formula; symmetry; functional; result
Ag2MgGeO4; I-4; AMSET without the carriers' screening of phonons (r²SCAN's bands fitted to HSE06's, with spin-orbit coupling); "n-type carrier mobility at 600 K computed with AMSET 18 cm²/Vs; (S²σ)_max (n-type, T = 600 K, AMSET) 2.1 μW/(cm K²); AMSET thermopower at n = 10¹⁹ cm⁻³ and T = 600 K -245 μV K⁻¹; maximum n-type thermoelectric figure of merit at 600 K for an assumed κ_L 0.11; μ_e (AMSET, 600 K, second-best axis) 18 cm²/Vs; 1/τ_POP (electrons, pure crystal, 600 K) 265.5 per ps"
stannite-type CuZn₂GaSe₄; -; AMSET without the carriers' screening of phonons (r²SCAN's bands fitted to HSE06's, with spin-orbit coupling); "n-type carrier mobility at 600 K computed with AMSET 230 cm²/Vs; AMSET thermopower at n = 10¹⁹ cm⁻³ and T = 600 K -152 μV K⁻¹; μ_e (AMSET, 600 K, second-best axis) 224 cm²/Vs; 1/τ_POP (electrons, pure crystal, 600 K) 49.0 per ps; polar optical phonon (POP) fraction of intrinsic electron scattering at 600 K 95 %; electron conductivity σ_n at 600 K (10¹⁹ electrons/cm³, AMSET) 250 S/cm"
Cu2CdSiTe2S2; Fmm2; AMSET without the carriers' screening of phonons (r²SCAN's bands fitted to HSE06's, with spin-orbit coupling); "n-type carrier mobility at 600 K computed with AMSET 83 cm²/Vs; (S²σ)_max (n-type, T = 600 K, AMSET) 10.1 μW/(cm K²); AMSET thermopower at n = 10¹⁹ cm⁻³ and T = 600 K -260 μV K⁻¹; maximum n-type thermoelectric figure of merit at 600 K for an assumed κ_L 0.43; μ_e (AMSET, 600 K, second-best axis) 80 cm²/Vs; 1/τ_POP (electrons, pure crystal, 600 K) 70.4 per ps"
MgHgCd2Te4; I-42m; AMSET without the carriers' screening of phonons (r²SCAN's bands fitted to HSE06's, with spin-orbit coupling); "n-type carrier mobility at 600 K computed with AMSET 148 cm²/Vs; (S²σ)_max (n-type, T = 600 K, AMSET) 3.5 μW/(cm K²); AMSET thermopower at n = 10¹⁹ cm⁻³ and T = 600 K -139 μV K⁻¹; maximum n-type thermoelectric figure of merit at 600 K for an assumed κ_L 0.18; μ_e (AMSET, 600 K, second-best axis) 146 cm²/Vs; 1/τ_POP (electrons, pure crystal, 600 K) 86.8 per ps"
NaSb₃O₄Br₂; Amm2; AMSET without the carriers' screening of phonons (r²SCAN's bands fitted to HSE06's, with spin-orbit coupling); "n-type carrier mobility at 600 K computed with AMSET 6 cm²/Vs; (S²σ)_max (n-type, T = 600 K, AMSET) 2.5 μW/(cm K²); AMSET thermopower at n = 10¹⁹ cm⁻³ and T = 600 K -326 μV K⁻¹; maximum n-type thermoelectric figure of merit at 600 K for an assumed κ_L 0.12; μ_e (AMSET, 600 K, second-best axis) 8 cm²/Vs; 1/τ_POP (electrons, pure crystal, 600 K) 418.2 per ps"
2H-BaNiO₃; P6₃/mmc; AMSET without the carriers' screening of phonons (r²SCAN's bands fitted to HSE06's, with spin-orbit coupling); "n-type carrier mobility at 600 K computed with AMSET 1 cm²/Vs; (S²σ)_max (n-type, T = 600 K, AMSET) 3.5 μW/(cm K²); AMSET thermopower at n = 10¹⁹ cm⁻³ and T = 600 K -589 μV K⁻¹; maximum n-type thermoelectric figure of merit at 600 K for an assumed κ_L 0.20; μ_e (AMSET, 600 K, second-best axis) 0.0 cm²/Vs; 1/τ_POP (electrons, pure crystal, 600 K) 1003.9 per ps"
Na₂Ga₂GeS₆; Fdd2; AMSET without the carriers' screening of phonons (r²SCAN's bands fitted to HSE06's, with spin-orbit coupling); "n-type carrier mobility at 600 K computed with AMSET 8 cm²/Vs; (S²σ)_max (n-type, T = 600 K, AMSET) 1.1 μW/(cm K²); AMSET thermopower at n = 10¹⁹ cm⁻³ and T = 600 K -282 μV K⁻¹; maximum n-type thermoelectric figure of merit at 600 K for an assumed κ_L 0.07; μ_e (AMSET, 600 K, second-best axis) 9 cm²/Vs; 1/τ_POP (electrons, pure crystal, 600 K) 285.7 per ps"
BaGa2SiSe6; P1; AMSET without the carriers' screening of phonons (r²SCAN's bands fitted to HSE06's, with spin-orbit coupling); "n-type carrier mobility at 600 K computed with AMSET 12 cm²/Vs; (S²σ)_max (n-type, T = 600 K, AMSET) 6.4 μW/(cm K²); AMSET thermopower at n = 10¹⁹ cm⁻³ and T = 600 K -346 μV K⁻¹; maximum n-type thermoelectric figure of merit at 600 K for an assumed κ_L 0.25; μ_e (AMSET, 600 K, second-best axis) 5 cm²/Vs; 1/τ_POP (electrons, pure crystal, 600 K) 277.1 per ps"
Zr3Ni3Sb4; I-43d; AMSET without the carriers' screening of phonons (r²SCAN's bands fitted to HSE06's, with spin-orbit coupling); "n-type carrier mobility at 600 K computed with AMSET 148 cm²/Vs; (S²σ)_max (n-type, T = 600 K, AMSET) 36.0 μW/(cm K²); AMSET thermopower at n = 10¹⁹ cm⁻³ and T = 600 K -312 μV K⁻¹; maximum n-type thermoelectric figure of merit at 600 K for an assumed κ_L 1.15; μ_e (AMSET, 600 K, second-best axis) 148 cm²/Vs; 1/τ_POP (electrons, pure crystal, 600 K) 28.3 per ps"
half-Heusler TiPdSn; F-43m; AMSET without the carriers' screening of phonons (r²SCAN's bands fitted to HSE06's, with spin-orbit coupling); "n-type carrier mobility at 600 K computed with AMSET 57 cm²/Vs; (S²σ)_max (n-type, T = 600 K, AMSET) 67.7 μW/(cm K²); AMSET thermopower at n = 10¹⁹ cm⁻³ and T = 600 K -463 μV K⁻¹; maximum n-type thermoelectric figure of merit at 600 K for an assumed κ_L 1.73; μ_e (AMSET, 600 K, second-best axis) 57 cm²/Vs; 1/τ_POP (electrons, pure crystal, 600 K) 34.5 per ps"
YCuS₂; Pnma; AMSET without the carriers' screening of phonons (r²SCAN's bands fitted to HSE06's, with spin-orbit coupling); "n-type carrier mobility at 600 K computed with AMSET 7 cm²/Vs; (S²σ)_max (n-type, T = 600 K, AMSET) 12.1 μW/(cm K²); AMSET thermopower at n = 10¹⁹ cm⁻³ and T = 600 K -481 μV K⁻¹; maximum n-type thermoelectric figure of merit at 600 K for an assumed κ_L 0.49; μ_e (AMSET, 600 K, second-best axis) 1 cm²/Vs; 1/τ_POP (electrons, pure crystal, 600 K) 286.1 per ps"
LaY₃S₆; P2₁/m; AMSET without the carriers' screening of phonons (r²SCAN's bands fitted to HSE06's, with spin-orbit coupling); "n-type carrier mobility at 600 K computed with AMSET 9 cm²/Vs; (S²σ)_max (n-type, T = 600 K, AMSET) 2.7 μW/(cm K²); AMSET thermopower at n = 10¹⁹ cm⁻³ and T = 600 K -327 μV K⁻¹; maximum n-type thermoelectric figure of merit at 600 K for an assumed κ_L 0.15; μ_e (AMSET, 600 K, second-best axis) 8 cm²/Vs; 1/τ_POP (electrons, pure crystal, 600 K) 269.9 per ps"
CaIn₂P₂; P6₃/mmc; AMSET without the carriers' screening of phonons (r²SCAN's bands fitted to HSE06's, with spin-orbit coupling); "n-type carrier mobility at 600 K computed with AMSET 69 cm²/Vs; (S²σ)_max (n-type, T = 600 K, AMSET) 42.6 μW/(cm K²); AMSET thermopower at n = 10¹⁹ cm⁻³ and T = 600 K -354 μV K⁻¹; maximum n-type thermoelectric figure of merit at 600 K for an assumed κ_L 0.84; μ_e (AMSET, 600 K, second-best axis) 65 cm²/Vs; 1/τ_POP (electrons, pure crystal, 600 K) 70.0 per ps"
Cd₄ZnSe₅; R3m; AMSET without the carriers' screening of phonons (r²SCAN's bands fitted to HSE06's, with spin-orbit coupling); "n-type carrier mobility at 600 K computed with AMSET 159 cm²/Vs; (S²σ)_max (n-type, T = 600 K, AMSET) 4.0 μW/(cm K²); AMSET thermopower at n = 10¹⁹ cm⁻³ and T = 600 K -143 μV K⁻¹; maximum n-type thermoelectric figure of merit at 600 K for an assumed κ_L 0.20; μ_e (AMSET, 600 K, second-best axis) 162 cm²/Vs; 1/τ_POP (electrons, pure crystal, 600 K) 80.5 per ps"